{"compound": "InAlSb2", "space_group": "R3m", "system": "+2.25% shear strain between [11-20] and [0001]", "method": "PBE+D3", "calculated minimum direct band gap [eV]": 0.283}
{"compound": "InOOH-type HScO₂", "method": "GW (G0W0 from PBE)", "calculated band gap [eV]": 6.9}